First-principles data

crystal & space group & method & result \\
\hline
NaAlSnSe4 & I-4, tetragonal & PET-OMat-S (machine-learned potential) & shear modulus (VRH average) 9.36 GPa; VRH-averaged elastic modulus E 23.91 GPa; elastic constant C11 30.64 GPa; elastic constant C12 9.45 GPa; elastic constant C13 14.59 GPa; elastic constant C33 22.58 GPa \\
Hf2SnSSe5 & Cm & rVV10 & shear modulus (VRH average) 17.76 GPa; VRH-averaged elastic modulus E 45.64 GPa; ν (Hill average) 0.285 \\
Ca3PdAs4 & Immm, orthorhombic & PBEsol & shear modulus (VRH average) 25.87 GPa; VRH-averaged elastic modulus E 67.60 GPa; ν (Hill average) 0.306; polycrystalline longitudinal sound velocity 4.466 km/s; transverse acoustic velocity v_T in polycrystalline form 2.359 km/s; Debye characteristic temperature from elastic data 274.1 K \\
SrOs2O6 & P-31m & LDA & shear modulus (VRH average) 36.37 GPa; VRH-averaged elastic modulus E 98.08 GPa; elastic constant C11 226.6 GPa; elastic constant C12 161.6 GPa; elastic constant C13 73.14 GPa; elastic constant C33 88.50 GPa \\